monoclinic HfO2 (P2_1/c), Y_Hf–V_O, charge 0, spin 1/2, on the O site with 3 Hf at a mean 2.08 Å, about C1 symmetry, nucleus: Hf with 6 O at 2.04 to 2.23 Å, 3.45 Å from the atom with the most spin | PBEsol on HSE06 geometries (remark: hardly checked against measurements for such a metal; the orbital term is left out, and may be large; the isotropic part lacks core polarization) | A_iso(¹⁷⁷Hf): 87.4 MHz | axial hyperfine constant b of hafnium-177 with A∥ = a + 2b: 10.4 MHz